Simulation summary

HfZrO4 (Pc), Al–F defect pair (Al(Hf)–F(O)), polar orthorhombic phase, Hf and Zr in alternate (001) planes, charge -1, spin 1/2, on the O site with 2 Hf and 1 Zr at a mean 2.11 Å, about C1 symmetry, nucleus: Zr with 6 O at 2.05 to 2.25 Å and 1 F at 2.56 Å, with the most spin by r2SCAN on HSE06 geometries (remark: hardly checked against measurements for such a metal; much of the isotropic part may be the PAW potential's error; the isotropic part is numerically unsure by about 3 MHz; the orbital term is left out, and may be large; the isotropic part lacks core polarization; in a test radical the isotropic part was over 25% off the all-electron value) => isotropic ⁹¹Zr hyperfine coupling a 35.9 MHz
extra W atom in methyl-doped organosilicate glass (SiCOH) at one CH3 to three Si, charge 0 e, most stable site in each amorphous cell, cell-averaged by HSE06 on r2SCAN geometries (remark: not checked against measurements; the glass is a bond-switching model) => solution energy (against a free W atom) -2.27 eV
a Ge dangling bond (backed by two Ge and one Si) near the interface of SiO2 on relaxed Si0.25Ge0.75(001), 0.5 Å into the Si0.25Ge0.75 from interface 2, total charge 0, reaction: Ge-H + H2O → Ge-OH + H2 by r2SCAN+rVV10 (remark: one path at one site in one model; not checked against measurements) => forward barrier 2.07 eV
a (101) superlattice of rutile TiO2 and SnO2, 1 and 3 cation planes in turn, stress-free, space group Pc, the ideal rutile cell's axes by PBEsol on r2SCAN+rVV10 geometries (remark: this method missed its lab check) => optical permittivity along a 4.90, optical permittivity along b 4.98, optical permittivity along c 5.44
theta-Al2O3 (C2/m), F–vacancy defect pair (F(O)–V(O)), charge 0, spin 1/2, on the O site with 3 Al at a mean 1.83 Å and the O site with 3 Al at a mean 1.79 Å, about C1 symmetry, nucleus: Al with 2 O at 1.82 to 1.85 Å and 1 Al at 2.46 Å, with the most spin by DD-PBE0 on HSE06 geometries => quadrupole coupling eQVzz/h of ²⁷Al 22.1 MHz, net spin on the atom (in its Voronoi cell) 0.271 electrons
anatase TiO2 supercell of 16 formula units with 1 In and 1 V substituting for Ti, minimum-energy configuration among those examined, symmetry P1, at zero applied stress by r2SCAN+rVV10 (remark: not checked against measurements) => effective coordination number of V 4.8, largest displacement of V from its ideal site 0.28 Å, mean bond length of In 2.113 Å, shortest bond of In 2.046 Å, effective coordination number of In 5.9, largest displacement of In from its ideal site 0.05 Å
an extra Ni atom in hydrogenated amorphous carbon (a-C:H) with 36% H, charge 0, mean over cells' lowest sites by r²SCAN (remark: this method missed its lab check; the glass is a bond-switching model) => distance from Ni to its nearest atom 1.90 Å
neutral Re atom interacting with a neutral Os atom in vacuum, lowest-lying state found, measured from the free-atom dissociation limit by scalar-relativistic Hartree-Fock (remark: not checked against measurements; lacks spin-orbit coupling, which matters here) => interaction energy (1.1 Å apart) 174.8 eV, interaction energy (1.2 Å apart) 107.2 eV, interaction energy (1.3 Å apart) 65.36 eV, interaction energy (1.4 Å apart) 39.82 eV, interaction energy (1.5 Å apart) 24.44 eV, interaction energy (1.6 Å apart) 15.33 eV
a-In–Ga–Zn–O with cation ratio In:Ga:Zn = 1:1:2, O atom (bonded to 1 In, 1 Ga and 2 Zn; 3.29 Å from the defect) at an O vacancy (charge +2; the missing O was bonded to 4 Zn; nearest metals Zn at 1.9 Å, Zn at 2.2 Å, Zn at 2.4 Å, Zn at 2.7 Å and Zn at 2.9 Å) by r²SCAN (remark: not checked against measurements; a learned potential made the glass; without the cell's charged background, about 0.2 eV higher per unit of positive charge; with the core hole its sign may differ) => initial-state O 1s binding-energy shift (relative to its element's mean in the defect-free film) 0.66 eV, initial-state O 1s binding-energy shift (relative to the same atom without the defect) 0.22 eV
zinc-blende ZnS (F-43m), Cl on S's site by r2SCAN with HSE06 band edges (remark: a charge may not be stable; the host's gap may be too narrow; this method missed its lab check) => transition level above valence band (+1/-1) 3.32 eV, transition level below conduction band (+1/-1) 0.05 eV
monoclinic HfO2 (P21/c), La–W defect pair (La(Hf)–W(Hf)), charge -2, spin 3/2, about C1 symmetry, nucleus: O with 3 Hf at 2.03 to 2.13 Å, 2.86 Å from the atom with the most spin by PBEsol on HSE06 geometries => isotropic ¹⁷O hyperfine coupling a -7.35 MHz, axial ¹⁷O hyperfine coupling b (A∥ = a + 2b) -1.31 MHz, quadrupole coupling eQVzz/h of ¹⁷O 2.02 MHz, net spin on the atom (in its Voronoi cell) 0.042 electrons
Mo at the Σ9 (114)[1-10] symmetric tilt grain boundary in fcc Ir, substituting for Ir 2.9 Å from the boundary plane, one solute atom per 1.25 nm² by r²SCAN (remark: this method missed its lab check) => segregation energy from a substitutional site in bulk Ir (negative if bound) 0.03 eV
polar orthorhombic (Pca21) Hf0.5Zr0.5O2 with Y on 12.5% of the cation sites and Mo on 6.25% of the cation sites, stress-free, one quasi-random Hf13Zr13Y4Mo2O64 cell by r2SCAN+rVV10 (remark: not checked against measurements) => mean optical permittivity 4.98
C on N's site with added H near the interface of Si3N4 on the polar faces of GaN, 3.9 Å inside GaN from interface 1, Si3N4/GaN on the (0001) Ga face by HSE (remark: one site in one model; not checked against measurements) => binding energy (positive if bound) relative to interstitial H 4.9 Å into the GaN (Fermi level at the VBM of GaN) -0.36 eV, binding energy (positive if bound) relative to interstitial H 4.9 Å into the GaN (Fermi level at mid-gap of GaN) 0.54 eV, binding energy (positive if bound) relative to interstitial H 4.9 Å into the GaN (Fermi level at the CBM of GaN) 0.54 eV
wurtzite AlN (P63mc), S on N's site next to Zr on Al's site, charge +1, spin 1/2, about Cs symmetry, nucleus: Al with 4 N at 1.86 to 1.90 Å, 3.23 Å from the atom with the most spin, mean of 2 alike by r2SCAN on HSE06 geometries => net spin on the atom (in its Voronoi cell) 0.005 electrons
CuPd (Pm-3m), in shear on (110) along [1-11], other stresses relaxed by r²SCAN (remark: this method missed its lab check; so low a stress is rough, and there may be a later peak; in r2SCAN an instability sets in before the peak) => ideal shear strength (first peak of the true stress) 1.41 GPa, ratio of the ideal strength to the shear modulus 0.052
monoclinic Ga2O3, Hf–Li defect pair (Hf(Ga)–Li(Ga)), charge -1, on the Ga site with 6 O at 1.94 to 2.07 Å, atom: Li with 6 O at 1.96 to 2.36 Å, part of the defect by HSE06 ΔSCF on r2SCAN geometries (remark: such values missed their lab check, which had only other elements) => core-level Li 1s binding-energy shift (relative to Li on Ga's site at charge -2) 0.56 eV
amorphous HfSiO4, reaction Hf-O + H2S → Hf-SH + H-O of one molecule with one Hf-O bond, at one 2.09 Å bond picked for a low transition state, with the attacked Hf bonded to 6 O, and the leaving O to 3 Hf at angles of 97° and 151° to the bond by transition-state theory on r2SCAN+rVV10 (remark: not checked against measurements; a learned potential made the glass; other bonds change too; the search is unsure in glasses with a metal; the attacked bond doesn't fully break; no tunnelling or back reaction) => log10 of the rate constant in s⁻¹ (once the molecule is beside the bond, 400 °C) 7.6, log10 of the rate per bond in s⁻¹ (in equilibrium with the gas at 1 bar, 400 °C) 6.3, log10 of the rate constant in s⁻¹ (once the molecule is beside the bond, 900 °C) 10.1, log10 of the rate per bond in s⁻¹ (in equilibrium with the gas at 1 bar, 900 °C) 5.8
H-covered Ge(001)-2×1, reaction SnH4(g) + H* → SnH3* + H2(g) (exchange with a surface group; the two bonds swap partners) at a surface Sn atom next to Ge, cell cross-section 2.56 nm² parallel to the surface by transition-state theory on ωB97M-V//r2SCAN+rVV10 with a CCSD(T) cluster correction (remark: not checked against measurements) => log10 of the rate of crossing the barrier in s⁻¹ (from the gas at 1 Torr, per free site, 300 °C) -9.8, log10 of the rate of crossing the barrier in s⁻¹ (from the gas at 1 Torr, per free site, 400 °C) -7.9, log10 of the rate of crossing the barrier in s⁻¹ (from the gas at 1 Torr, per free site, 500 °C) -6.5, log10 of the rate constant of crossing the barrier in s⁻¹ (from the adsorbed state, 300 °C) -2.5, log10 of the rate constant of crossing the barrier in s⁻¹ (from the adsorbed state, 400 °C) -0.3, log10 of the rate constant of crossing the barrier in s⁻¹ (from the adsorbed state, 500 °C) 1.3
amorphous In-Ga-Zn oxide (In:Ga:Zn = 4:1:1), O atom (bonded to 3 In; 2.84 Å from the defect) at an O vacancy (charge 0; the missing O was bonded to 4 In; nearest metals In at 1.6 Å, In at 1.9 Å, In at 2.0 Å, In at 2.7 Å and In at 3.6 Å) by r²SCAN (remark: such values missed their lab check; a learned potential made the glass) => quadrupole coupling C_Q of ¹⁷O 4.27 MHz, field-gradient asymmetry η 0.22
pair of (001) TiN electrodes separated by amorphous HfO2 and amorphous SiO2 (stack enriched in O by 1.7 atoms/nm²), N vacancy (in the electrode's outer plane against the amorphous HfO2; nearest its centre are Ti at 2.1 Å, Ti at 2.2 Å and Ti at 2.2 Å) in a stack by PBEsol on r2SCAN geometries (remark: atoms' shifts narrowly missed their lab check; one small model of the interface; the stack has a lower, rebuilt form) => initial-state Ti 2p binding-energy shift caused by the defect (one atom 2.1 Å from the defect's centre) -0.13 eV, initial-state Ti 2p binding-energy shift caused by the defect (one atom 2.2 Å from the defect's centre, the lower in value of 2 sorts there) -0.30 eV, initial-state Ti 2p binding-energy shift caused by the defect (mean over 2 atoms 2.2 Å from the defect's centre, the higher in value of 2 sorts there) -0.23 eV, initial-state Ti 2p binding-energy shift caused by the defect (one atom 2.3 Å from the defect's centre) -0.26 eV, initial-state O 1s binding-energy shift caused by the defect (one atom 2.8 Å from the defect's centre) 0.15 eV, initial-state N 1s binding-energy shift caused by the defect (mean over 3 atoms 2.9 Å from the defect's centre, the lower in value of 2 sorts there) 0.02 eV
amorphous Ga-Zn mixed oxide with a molar Ga-to-Zn ratio of 5:1, O atom (bonded to 3 Ga; 2.55 Å from the defect) at an O vacancy holding two H (charge 0; as two H on metals; the missing O was bonded to 3 Ga; nearest metals Ga at 1.7 Å, Ga at 1.9 Å, Ga at 2.3 Å, Ga at 3.3 Å and Ga at 3.4 Å) by r²SCAN (remark: not checked against measurements; a learned potential made the glass; with the core hole its sign may differ) => initial-state O 1s binding-energy shift (relative to its element's mean in the defect-free film) -0.01 eV, initial-state O 1s binding-energy shift (relative to the same atom without the defect) -0.03 eV
post-reaction complex of the ligand exchange Al(CH3)2Cl + SiH2I2 → Al(CH3)2I + SiH2ClI in the gas phase, multiplicity = 1 by ωB97X-D3(BJ) => entropy at 298 K and 1 bar relative to the separated reactants -163.5 J/(mol K), total Hirshfeld charge on the first reactant's atoms 0.04 e
wurtzite ZnO (P63mc), Y-for-Zn substitution (Y(Zn)), charge state +1 by r2SCAN + T-matrix (remark: not checked against measurements; the defect's scattering is probably a little low; a charged defect's resonance can depend on the cell's size) => lowest resonant phonon-scattering frequency (sharp or broad, from the scattering phase shifts) 1.6 THz